{"formula": "Cu diffusion in bulk hcp Ru", "xc": "r²SCAN", "remark": "this method missed its lab check", "migration barrier of the pair of substitutional Cu and a vacancy on Ru sites [eV]": 2.12}